First-principles data

When Ba3PdO (C2/c) is calculated with r2SCAN+rVV10, the electrons per atom (filled shells, Ba 5p) is 5.9, the band centre from the Fermi level (filled shells, Ba 5p) is -13.98 eV, the electrons per atom (filled shells, Pd 4d) is 9.7, the band centre from the Fermi level (filled shells, Pd 4d) is -2.63 eV, the electrons per atom (filled shells, O 2p) is 5.2 and the band centre from the Fermi level (filled shells, O 2p) is -3.71 eV.